Computed values

Ca4Mg3Ir2 [C2/m, no. 12] was studied in DFT (r2SCAN), where its reflectance (λ = 450 nm) equals 44 %, its reflectance (λ = 550 nm) equals 51 %, its reflectance (λ = 633 nm) equals 57 % and its reflectance (λ = 650 nm) equals 58 %.

Rh3SiB [P21/m] was studied in DFT (r2SCAN), where its reflectance (λ = 450 nm) equals 45 %, its reflectance (λ = 550 nm) equals 47 %, its reflectance (λ = 633 nm) equals 50 % and its reflectance (λ = 650 nm) equals 51 %.

Within DFT (r2SCAN), Sc2Ni2Pt [P4/mbm, no. 127] is found to have a reflectance (λ = 450 nm) of 52 %, a reflectance (λ = 550 nm) of 58 %, a reflectance (λ = 633 nm) of 62 % and a reflectance (λ = 650 nm) of 62 %.

Within DFT (r2SCAN), IrPdZnIn [F-43m, no. 216] is found to have a reflectance (λ = 450 nm) of 46 %, a reflectance (λ = 550 nm) of 59 %, a reflectance (λ = 633 nm) of 55 % and a reflectance (λ = 650 nm) of 55 %.

Within DFT (r2SCAN), BaAgIn3 [I4mm] is found to have a reflectance (λ = 450 nm) of 57 %, a reflectance (λ = 550 nm) of 53 %, a reflectance (λ = 633 nm) of 58 % and a reflectance (λ = 650 nm) of 60 %.

Within DFT (r2SCAN), Sr8Pd3Pt2 [Cmmm] is found to have a reflectance (λ = 450 nm) of 46 %, a reflectance (λ = 550 nm) of 57 %, a reflectance (λ = 633 nm) of 61 % and a reflectance (λ = 650 nm) of 61 %.

Within DFT (r2SCAN), TiVWIr [F-43m, no. 216] is found to have a reflectance (λ = 450 nm) of 64 %, a reflectance (λ = 550 nm) of 60 %, a reflectance (λ = 633 nm) of 63 % and a reflectance (λ = 650 nm) of 65 %.

Within DFT (r2SCAN), ScTaNb4 [P-1, no. 2] is found to have a reflectance (λ = 450 nm) of 52 %, a reflectance (λ = 550 nm) of 56 %, a reflectance (λ = 633 nm) of 66 % and a reflectance (λ = 650 nm) of 68 %.

Within DFT (r2SCAN), Ag9Zn2Sn [P4/mmm] is found to have a reflectance (λ = 450 nm) of 69 %, a reflectance (λ = 550 nm) of 85 %, a reflectance (λ = 633 nm) of 88 % and a reflectance (λ = 650 nm) of 88 %.

Y2NiRuAl [Imm2, no. 44] was studied in DFT (r2SCAN), where its reflectance (λ = 450 nm) equals 55 %, its reflectance (λ = 550 nm) equals 53 %, its reflectance (λ = 633 nm) equals 51 % and its reflectance (λ = 650 nm) equals 51 %.

Within DFT (r2SCAN), LaSc2Ga4 [Immm, no. 71] is found to have a reflectance (λ = 450 nm) of 42 %, a reflectance (λ = 550 nm) of 46 %, a reflectance (λ = 633 nm) of 49 % and a reflectance (λ = 650 nm) of 50 %.

B19 MoIr [Pmma] was studied in DFT (r2SCAN), where its reflectance (λ = 450 nm) equals 62 %, its reflectance (λ = 550 nm) equals 58 %, its reflectance (λ = 633 nm) equals 54 % and its reflectance (λ = 650 nm) equals 53 %.